First-principles data

* Cd₆Se₅Te (P31m): HSE06 calculated energy band gap 1.5 eV
* Cd4SnS3Te2 (R3m): BEEF-vdW density of states within about 0.2 eV of the Fermi energy 0.180 states/eV per atom
* Ti4V2C3N3 (P4mm), neutral V vacancy (next to 5 C and 1 N), 48-atom cell: r2SCAN+D3(BJ)-ATM density of states within about 0.4 eV of the Fermi energy 0.373 states/eV per atom
* (001) Ru₂Ni surface (Cmcm), 6.3 Å thick film: r²SCAN workfunction 5.1 eV